Simulation summary

With optB88-vdW//rev-vdW-DF2, we obtain for surface-bound Ru(c-C(CHCH3)CHCHCHCH) on Ru (10-11) (remark: the same calculation in rev-vdW-DF2 missed its lab check) an E_f [reference phases: Ru(s), CH4(g), H2(g)] of 5.44 eV.

With RPBE//rev-vdW-DF2, we obtain for the BBB ring adsorbed on Rh(211) (remark: the same calculation in rev-vdW-DF2 missed its lab check) a formation energy relative to BH3(g) and H2(g) of -3.30 eV.